Ga<sub>4</sub>Al<sub>2</sub>P<sub>5</sub>As [Pmm2], pressure: 1 GPa by PBEsol => volume per atom 20 Å³ per atom
WPt [P4/mmm], uniaxial strain ε = -4.5% along [110] by optB88-vdW => lowest optical phonon frequency at Γ (imaginary shown as negative) 81.32 cm⁻¹
ordered WS<sub>1.25</sub>Se<sub>0.75</sub> [Pm], Pm ordering, 54% unlike pairs by optB88-vdW (remark: doubtful: it includes the strain energy of another functional's geometry) => ΔE relative to the Pm ordered structure (25% unlike pairs) -4.210 meV/atom
Hf<sub>2</sub>TaC<sub>3</sub> [P-3m1] by PBEsol => density of states within about 0.2 eV of the Fermi energy 0.231 states/eV per atom